Simulation summary

[rev-vdW-DF2 with HSE06 band edges] MgZn₃Se₄ in P4̄3m, No. 215, point defect Crᵢ, ordered structure, atoms exchanged with the bulk elements (remark: a lower state may be missing; not checked against measurements): midgap formation energy = 2.04 eV, most stable charge state with the Fermi level at midgap = 1 e
[rev-vdW-DF2 with HSE06 band edges] BiSbTe3 in P2/m, Mg on Sb's site, an ordered alloy, with the pure elements as reservoirs (remark: an unsure finite-size correction; not checked against measurements): midgap formation energy = -1.38 eV, most stable charge state with the Fermi level at midgap = -1 e
[r2SCAN+rVV10 with HSE06 band edges] In₃AlAs₄ in P4̄3m, No. 215, point defect Rh_In, ordered structure, atoms exchanged with the bulk elements (remark: not checked against measurements): midgap formation energy = 1.89 eV, most stable charge state with the Fermi level at midgap = 0.00 e
[rev-vdW-DF2 with HSE06 band edges] GaAlSb₂ in P4̄m2, No. 115, point defect S_Sb, ordered structure, atoms exchanged with the bulk elements (remark: not checked against measurements): midgap formation energy = -0.67 eV, most stable charge state with the Fermi level at midgap = 1 e
[hybrid DFT (HSE06)] Al4Sb3As in P-43m, interstitial F, an ordered alloy, with the pure elements as reservoirs (remark: a lower state may be missing; not checked against measurements): midgap formation energy = -3.13 eV, most stable charge state with the Fermi level at midgap = -1 e, defect formation energy ΔHD,q (q = +1, EF = EV) = -2.80 eV, defect formation energy ΔHD,q (q = -1, EF = EV) = -2.42 eV
[rev-vdW-DF2 with HSE06 band edges] cubic strontium titanium trioxide in Pm3̄m, No. 221, point defect Bi_Sr, Δμi = 0 for all elements, relative to the elemental phases (remark: not checked against measurements): midgap formation energy = 4.14 eV, most stable charge state with the Fermi level at midgap = 1 e
[hybrid DFT (HSE06)] Mg3CdTe4 in P-43m, Sc on Cd's site, an ordered alloy, with the pure elements as reservoirs (remark: a hybrid suits this metal reservoir poorly; not checked against measurements): midgap formation energy = -1.24 eV, most stable charge state with the Fermi level at midgap = 1 e, defect formation energy ΔHD,q (q = +1, EF = EV) = -2.61 eV, defect formation energy ΔHD,q (q = 0, EF = EV) = -0.47 eV
[hybrid DFT (HSE06)] ScAl₇N₈ in Cm, No. 8, point defect Pt_Al, ordered-alloy cell, site 2a, N coordination number 4, mean distance to these N atoms 1.91 Å, with elemental reference states as the atomic chemical potentials (remark: a hybrid suits this metal reservoir poorly; not checked against measurements): midgap formation energy = 7.02 eV, most stable charge state with the Fermi level at midgap = 0.00 e, defect formation energy ΔHD,q (q = +2, EF = EV) = 4.41 eV, defect formation energy ΔHD,q (q = +1, EF = EV) = 5.25 eV, defect formation energy ΔHD,q (q = 0, EF = EV) = 7.02 eV, defect formation energy ΔHD,q (q = -1, EF = EV) = 9.76 eV
[hybrid DFT (HSE06)] Aurivillius-phase strontium bismuth tantalate in Cmc21, #36, Ir on the Bi site, Δμi = 0 for all elements, relative to the elemental phases (remark: a hybrid suits this metal reservoir poorly; not checked against measurements): midgap formation energy = 3.14 eV, most stable charge state with the Fermi level at midgap = 0.00 e, defect formation energy ΔHD,q (q = +4, EF = EV) = -2.57 eV, defect formation energy ΔHD,q (q = +3, EF = EV) = -1.84 eV, defect formation energy ΔHD,q (q = +1, EF = EV) = 1.30 eV, defect formation energy ΔHD,q (q = 0, EF = EV) = 3.14 eV
[r2SCAN with HSE06 band edges] Ga3AlP4 in P-43m, Na on Al's site, an ordered alloy, with the pure elements as reservoirs (remark: not checked against measurements): midgap formation energy = 3.03 eV, most stable charge state with the Fermi level at midgap = -2 e
[r2SCAN with HSE06 band edges] luzonite Ga3AlAs4 in P-43m, interstitial Mg, an ordered alloy, with the pure elements as reservoirs (remark: a lower state may be missing; not checked against measurements): midgap formation energy = 1.28 eV, most stable charge state with the Fermi level at midgap = 2 e
[r2SCAN with HSE06 band edges] trigonal yttrium oxide fluoride, point defect Rh_Y, Δμi = 0 for all elements, relative to the elemental phases (remark: not checked against measurements): midgap formation energy = 9.88 eV, most stable charge state with the Fermi level at midgap = -1 e
[rev-vdW-DF2 with HSE06 band edges] rhombohedral Bi2Se3 in R-3m, interstitial Ar, with the pure elements as reservoirs (remark: a lower state may be missing; not converged with the cell's size; not checked against measurements): midgap formation energy = 2.16 eV, most stable charge state with the Fermi level at midgap = 0.00 e
[hybrid DFT (HSE06)] Si2CN4 in Aea2, Ni on Si's site, with the pure elements as reservoirs (remark: a hybrid suits this metal reservoir poorly; not checked against measurements): midgap formation energy = 4.25 eV, most stable charge state with the Fermi level at midgap = -2 e, defect formation energy ΔHD,q (q = +1, EF = EV) = 6.31 eV, defect formation energy ΔHD,q (q = 0, EF = EV) = 6.64 eV, defect formation energy ΔHD,q (q = -1, EF = EV) = 7.50 eV, defect formation energy ΔHD,q (q = -2, EF = EV) = 10.03 eV
[hybrid DFT (HSE06)] MgZnO₂ in Pmc2₁, No. 26, point defect Ba_Zn, ordered structure, atoms exchanged with the bulk elements (remark: not checked against measurements): midgap formation energy = -0.25 eV, most stable charge state with the Fermi level at midgap = 0.00 e, defect formation energy ΔHD,q (q = +1, EF = EV) = -0.48 eV, defect formation energy ΔHD,q (q = 0, EF = EV) = -0.25 eV
[r2SCAN with HSE06 band edges] rhombohedral barium metatitanate, point defect Er_Ti, Δμi = 0 for all elements, relative to the elemental phases (remark: the guest's 4f shell is frozen; not checked against measurements): midgap formation energy = 0.86 eV, most stable charge state with the Fermi level at midgap = -1 e
[rev-vdW-DF2 with HSE06 band edges] Ga7AlAs8 in F-43m, Ti on Ga's site, an ordered alloy, on the 24g site with 4 As neighbours at a mean 2.46 Å, with the pure elements as reservoirs (remark: not checked against measurements): midgap formation energy = 0.69 eV, most stable charge state with the Fermi level at midgap = 1 e
[rev-vdW-DF2 with HSE06 band edges] MgZn₇Se₈ in F4̄3m, No. 216, point defect Ta_Zn, ordered alloy, Wyckoff position 4b coordinated by 4 Se atoms at 2.47 Å on average, using elemental reservoirs (remark: not checked against measurements): midgap formation energy = 2.57 eV, most stable charge state with the Fermi level at midgap = 1 e
[r2SCAN+rVV10 with HSE06 band edges] rock-salt PbSe in Fm-3m, Cu on Pb's site, with the pure elements as reservoirs (remark: not checked against measurements): midgap formation energy = 1.46 eV, most stable charge state with the Fermi level at midgap = -1 e
[rev-vdW-DF2 with HSE06 band edges] zinc-blende ZnS, point defect Ru_Zn, Δμi = 0 for all elements, relative to the elemental phases (remark: not checked against measurements): midgap formation energy = 3.64 eV, most stable charge state with the Fermi level at midgap = 0.00 e
[hybrid DFT (HSE06)] diarsenic triselenide in C2/m, No. 12, point defect Ca_As, 4i Wyckoff site, 6 Se neighbours, mean distance 2.68 Å, chemical potentials set to the elemental phases (remark: not checked against measurements): midgap formation energy = -3.65 eV, most stable charge state with the Fermi level at midgap = -1 e, defect formation energy ΔHD,q (q = -1, EF = EV) = -3.14 eV
[rev-vdW-DF2 with HSE06 band edges] ceria (CeO2), substitutional lead on the cerium site, Δμi = 0 for all elements, relative to the elemental phases (remark: not checked against measurements): midgap formation energy = 8.87 eV, most stable charge state with the Fermi level at midgap = 0.00 e
[r2SCAN with HSE06 band edges] cubic boron monoarsenide in F4̄3m, No. 216, point defect Bi_B, Δμi = 0 for all elements, relative to the elemental phases (remark: not converged with the cell's size; not checked against measurements): midgap formation energy = 6.39 eV, most stable charge state with the Fermi level at midgap = 1 e
[hybrid DFT (HSE06)] Ge₄SeS₃ in P1̄, No. 2, point defect F_S, chemically ordered alloy, 2i position bonded to 3 germanium atoms at 2.44 Å on average, referenced to the pure elemental phases (remark: not checked against measurements): midgap formation energy = -1.36 eV, most stable charge state with the Fermi level at midgap = 1 e, defect formation energy ΔHD,q (q = +1, EF = EV) = -2.18 eV, defect formation energy ΔHD,q (q = -1, EF = EV) = -0.15 eV
[r2SCAN with HSE06 band edges] hexagonal lanthanum sesquioxide in P3̄m1, No. 164, point defect Ga_La, Δμi = 0 for all elements, relative to the elemental phases (remark: not checked against measurements): midgap formation energy = 4.71 eV, most stable charge state with the Fermi level at midgap = 0.00 e
[rev-vdW-DF2 with HSE06 band edges] Al8SbAs7 in F-43m, B on Al's site, an ordered alloy, on the 16e site with 3 As + 1 Sb neighbours at a mean 2.49 Å, with the pure elements as reservoirs (remark: not checked against measurements): midgap formation energy = 1.63 eV, most stable charge state with the Fermi level at midgap = 0.00 e
[hybrid DFT (HSE06)] tritantalum pentanitride in Cmcm, No. 63, point defect Se_N, 8f position, 3-fold Ta coordination at mean distance 2.01 Å, μi set to the elemental phases (remark: not checked against measurements): midgap formation energy = 1.59 eV, most stable charge state with the Fermi level at midgap = 1 e, defect formation energy ΔHD,q (q = +3, EF = EV) = -1.67 eV, defect formation energy ΔHD,q (q = +1, EF = EV) = 0.46 eV
[rev-vdW-DF2 with HSE06 band edges] CdI2-type hafnium(IV) sulfide, point defect Nᵢ, Δμi = 0 for all elements, relative to the elemental phases (remark: a lower state may be missing; not checked against measurements): midgap formation energy = 1.02 eV, most stable charge state with the Fermi level at midgap = -1 e
[rev-vdW-DF2 with HSE06 band edges] InAl₃As₄ in P4̄3m, No. 215, point defect Ge_As, ordered structure, atoms exchanged with the bulk elements (remark: not checked against measurements): midgap formation energy = 1.27 eV, most stable charge state with the Fermi level at midgap = -1 e
[hybrid DFT (HSE06)] GaAl₃P₄ in P4̄3m, No. 215, point defect Ruᵢ, ordered structure, atoms exchanged with the bulk elements (remark: a lower state may be missing; a hybrid suits this metal reservoir poorly; not checked against measurements): midgap formation energy = 1.89 eV, most stable charge state with the Fermi level at midgap = 1 e, defect formation energy ΔHD,q (q = +2, EF = EV) = 0.01 eV, defect formation energy ΔHD,q (q = +1, EF = EV) = 0.74 eV, defect formation energy ΔHD,q (q = 0, EF = EV) = 2.04 eV, defect formation energy ΔHD,q (q = -2, EF = EV) = 6.30 eV
[hybrid DFT (HSE06)] ZrSiO4 in I41/amd, Mo on Zr's site, with the pure elements as reservoirs (remark: a hybrid suits this metal reservoir poorly; not checked against measurements): midgap formation energy = 6.82 eV, most stable charge state with the Fermi level at midgap = 0.00 e, defect formation energy ΔHD,q (q = +2, EF = EV) = 2.30 eV, defect formation energy ΔHD,q (q = +1, EF = EV) = 3.90 eV, defect formation energy ΔHD,q (q = 0, EF = EV) = 6.82 eV, defect formation energy ΔHD,q (q = -1, EF = EV) = 11.04 eV
[r2SCAN+rVV10 with HSE06 band edges] MgZnSe₂ in P4̄m2, No. 115, point defect P_Zn, ordered structure, atoms exchanged with the bulk elements (remark: not checked against measurements): midgap formation energy = 3.50 eV, most stable charge state with the Fermi level at midgap = 1 e